DFT results

r²SCAN gives tetragonal tantalum trialuminide in I4/mmm (D022 structure, in shear on (010) along [100], other stresses relaxed) a d(Al–Al) (most elongated Al–Al bond, shear strain γ = 0%) of 2.710 Å, a d(Al–Al) (most elongated Al–Al bond, shear strain γ = 1.4%) of 2.730 Å, a d(Al–Al) (most elongated Al–Al bond, shear strain γ = 3.5%) of 2.760 Å, a d(Al–Al) (most elongated Al–Al bond, shear strain γ = 7%) of 2.816 Å, a d(Al–Al) (most elongated Al–Al bond, shear strain γ = 10.5%) of 2.876 Å and a d(Al–Al) (most elongated Al–Al bond, shear strain γ = 14%) of 2.941 Å.

LAK on r²SCAN geometries predicts that a Ga atom (neighbours O at 1.88, 1.92, 1.96, 1.97 and 1.98 Å; nearest metal Ga at 2.87 Å; 4.31 Å from the defect) at an O vacancy (charge +1; the missing O was bonded to 3 In; nearest metals In at 2.0 Å, In at 2.2 Å, In at 2.8 Å, Ga at 3.3 Å and Ga at 3.9 Å) in a-In–Ga–Zn–O with cation ratio In:Ga:Zn = 1:2:1 (remark: a learned potential made the glass; this form is never the stable one in HSE06) has a s-channel spin population in the atom's projector augmented-wave sphere of 0.004 electrons, a p-electron spin moment of the atom within its PAW sphere of 0.000 electrons and an atomic d spin population ρd within the PAW radius of 0.001 electrons.

r²SCAN gives an In atom (bonded to 5 O; 3.46 Å from the defect) at an O vacancy holding one H (charge +1; as H on metal; the missing O was bonded to 2 In and 2 Zn; nearest metals Zn at 1.7 Å, Zn at 2.0 Å, In at 2.1 Å, In at 3.0 Å and In at 3.5 Å) in amorphous InGaZnO4 (cooled at 270 K/ps) (remark: not checked against measurements; a learned potential made the glass; without the cell's charged background, about 0.2 eV higher per unit of positive charge; with the core hole its sign may differ) an initial-state In 1s core-level shift (CLS) from the mean In binding energy in the defect-free film of -0.04 eV and an In 1s BE shift (initial state only, same atom, defective minus pristine) of -0.06 eV.

HSE06 on r²SCAN geometries predicts that an O atom (neighbours Zn at 1.92 Å (which has 4 O), Zn at 1.95 Å (4 O), In at 2.15 Å (6 O); 2.3 Å from the defect) at an O vacancy (charge +2; the missing O was bonded to 2 In, 1 Ga and 1 Zn; nearest metals In at 1.9 Å, Zn at 2.0 Å, Ga at 2.4 Å, In at 2.6 Å and Zn at 3.2 Å) in a-In–Ga–Zn–O with cation ratio In:Ga:Zn = 1:1:4 (remark: such values missed their lab check; a learned potential made the glass) has a ¹⁷O QCC (C_Q) of 5.39 MHz and a quadrupolar asymmetry of 0.77.

rev-vdW-DF2//r²SCAN+rVV10 predicts that the reaction H* + H* → H2(g) (recombinative desorption) at the two atoms of one dimer (Si-H and Si-H) on fully strained Si0.25Ge0.75(001)-(2×1) on the Si lattice, H-covered, in-plane strain −3.0% (2.36 nm² slab cell) (remark: not checked against measurements; one random arrangement of the alloy) has a reaction energy to the separated products of 1.83 eV, a reaction energy with products still adsorbed of 1.77 eV and an energy needed to release the adsorbed product into the gas phase of 0.06 eV.

B2GP-PLYP-D3(BJ)//ωB97X-D3(BJ) gives the dissociative attachment process e + YOCl → Cl⁻ + YO in the gas phase (remark: not checked against measurements) a minimum energy thermochemically required for the reaction at 0 K of 1.16 eV.

rev-vdW-DF2 predicts that C11b tungsten disilicide has a ΔfH at T = 298 K within the harmonic approximation of -0.296 eV/atom.

ωB97X-D3(BJ) gives gaseous SnCl4(OH2) (name: aquatetrachlorotin) a Sn Hirshfeld charge of 0.53 e, a Hirshfeld q_min(Cl) of -0.19 e, a highest Hirshfeld charge on any Cl atom of -0.16 e and a Hirshfeld charge on the aqua ligand of 0.16 e.

r²SCAN+rVV10 predicts that the reaction BCl3 → BCl2* + Cl* (dissociative adsorption) on bare Rh(111) (0.99 nm² cell) (remark: r2SCAN+rVV10's magnetism here may be an artefact) has a R(B-Cl) in the transition-state geometry, bond broken of 2.21 Å and a lower bound on ν_imag at the transition state of 175 cm⁻¹.

HSE gives Cu_Sn in tetragonal rutile stannic oxide a shortest Cu–O bond length, q = -2 of 2.03 Å and a displacement of Cu from the lattice site in charge state -2 of 0.00 Å.

PBEsol + Kubo-Greenwood gives antisite disorder in CuAl in C2/m (long-range order parameter 0.50, where 1 is ordered and 0 random, atoms at rest, averaged over directions) (remark: not checked against measurements; not fully relaxed) a residual electrical resistivity of 38.3 micro-ohm cm.

CCSD(T)//ωB97X-D3(BJ) predicts that gaseous SiH(NH2)2 (name: diamidohydridosilicon) (remark: not checked against measurements) has a vertical ionization energy of 7.23 eV, an adiabatic ionization energy of 5.84 eV, an EA_vert of 0.14 eV, an EA_ad of 0.84 eV and an E(neutral) − E(anion) at the anion's equilibrium geometry of 1.72 eV.

scalar-relativistic CCSD(T) gives the In–Re pair (neutral atoms, isolated) (zero of energy at infinitely separated atoms, lowest electronic state obtained) (remark: not checked against measurements; lacks spin-orbit coupling, which matters here) an interaction potential at an internuclear distance of 1.8 Å of 9.971 eV, an interaction potential at an internuclear distance of 2 Å of 3.651 eV, an interaction potential at an internuclear distance of 2.2 Å of 1.031 eV and an interaction potential at an internuclear distance of 2.4 Å of -0.184 eV.

ωB97M-V/SMD//B3LYP-D4 gives aqueous Si(SiH3)(CH3)(OH)-SiH3 (before any attack on the bond shown by the dash) a Si-Si WBO (bond to leaving group) of 0.94, an intrinsic atomic orbital partial charge on the central silicon atom of 0.92 e, an IAO charge on the leaving Si of 0.33 e, an energy of the highest occupied molecular orbital of -9.050 eV and a LUMO energy (may be a diffuse state) of 0.894 eV.

PBEsol ΔSCF on r²SCAN+rVV10 geometries gives a surface Si atom (bonded to 3 Co and 3 Si, and to Cl of the adsorbate; 0.1 Å below the adsorbate-free surface's top heavy atom) beside reacted SiMe2Cl2 (split into C2H6ClSi (on Co) and Cl (on Co and Si)) on bare CoSi2(111), ending in a Si-Co-Si trilayer (coverage 0.91 per nm²) (remark: its lab check passed, but had no case like this; other products may be lower) a Si 2p3/2 binding energy (referenced to the Fermi level, calibrated to one measured line) of 99.68 eV and a ΔEB(Si 2p3/2) relative to the substrate line of 0.10 eV.

r²SCAN-D4//ωB97X-D3(BJ) gives the gas-phase dissociative ionization e⁻ + IrMe(CO)2 → Ir(CO)2 + CH3⁺ + 2 e⁻ (remark: not checked against measurements) a minimum energy thermochemically required for the reaction at 0 K of 12.53 eV.

r²SCAN-D4//PBE0-D3(BJ) gives the gas-phase reaction TaCl4(NHEt) → TaHCl4 + HN=CHMe (remark: not checked against measurements; the saddle lies below the separated products) a HTS − H_reactants at 298 K, single step of 152.6 kJ/mol.

rev-vdW-DF2//r²SCAN+rVV10 predicts that the reaction SnCl2(g) + H* → SnHCl2* (insertion in a surface bond) at a surface Ge atom next to Si on H-terminated Si(001)-(2×1) (periodic cell with a 2.36 nm² cross section) (remark: not checked against measurements) has a reactant adsorption energy (negative if bound) of -0.64 eV and an E(product) − E(separated reactants) of -0.49 eV.

r²SCAN+rVV10 gives one CH4 molecule in hydrogenated amorphous silicon carbonitride (SiCN:H) with 21% H (modelled as Si46N32C26H28) (at one cell's bottleneck, in a ring of 7 Si, 2 C and 5 N atoms, centred 0.42 Å from the nearest atom of the undisturbed glass, closest contact H to Si 1.86 Å, at the transition state) (remark: the glass is a bond-switching model; bonds of the glass change; for the intact gas, which may also react with the glass) a total Bader charge of the molecule of -0.07 e, a maximum intramolecular bond length d_max of 1.085 Å, a maximum atomic displacement of the glass of 2.03 Å, a glass strain energy of 3.65 eV and a residual deformation energy of the host after guest removal of 1.90 eV.

ωB97M-V//ωB97X-D3(BJ) predicts that the gas-phase abstraction TiBr4 + SiCl3 → TiBr3 + SiBrCl3 (remark: this method missed its lab check on transition metals' reaction enthalpies) has a 298 K reaction enthalpy of -114.5 kJ/mol, a ΔG_rxn (100 °C, 1 bar) of -118.2 kJ/mol, a ΔG_rxn (200 °C, 1 bar) of -119.4 kJ/mol, a ΔG_rxn (300 °C, 1 bar) of -120.6 kJ/mol and a ΔG_rxn (400 °C, 1 bar) of -121.8 kJ/mol.

r²SCAN+rVV10 gives the initially bare (0001) surface of α-Al2O3 after O → 2 Cl exchange at 7.3 O sites per nm² (lateral cell area of 1.37 nm²) (remark: a rebuilt layer, which a real surface needn't reach) a modification-induced vacuum level shift, measured against the potential deep inside the slab of 3.76 eV.

r²SCAN+rVV10 predicts that the reaction [CHO2]* + Ru(tmm)(CO)3 → [CHO2]Ru(tmm)(CO)2* + CO (Ru(tmm)(CO)3 = tricarbonyl(trimethylenemethane)ruthenium) at a full inhibitor layer of HCOOH (bound by HCOOH → CHO2* + ½ H2; 5.6 per nm²) on pristine TiN(100) (lateral cell area: 1.78 nm²) (remark: not checked against measurements; from a constrained structure, not a true saddle) has an ETS relative to the separated reactants of 1.83 eV and a reaction barrier from the adsorbed state of 2.40 eV.

scalar-relativistic MP2 gives the Au–Pb pair (neutral atoms, isolated) (zero of energy at infinitely separated atoms, lowest electronic state obtained) (remark: not checked against measurements; lacks spin-orbit coupling, which matters here) an interaction potential at an internuclear distance of 1.2 Å of 168.6 eV, an interaction potential at an internuclear distance of 1.3 Å of 109.8 eV, an interaction potential at an internuclear distance of 1.4 Å of 70.78 eV, an interaction potential at an internuclear distance of 1.5 Å of 45.22 eV, an interaction potential at an internuclear distance of 1.6 Å of 27.99 eV and an interaction potential at an internuclear distance of 1.8 Å of 9.364 eV.

PBE0-D3(BJ)//ωB97X-D3(BJ) gives the gas-phase electron-impact dissociative ionization C2H3 + e⁻ → H⁺ + C2H2 + 2e⁻ (parent molecule: vinyl radical) (remark: not checked against measurements) a minimum energy thermochemically required for the reaction at 0 K of 15.36 eV.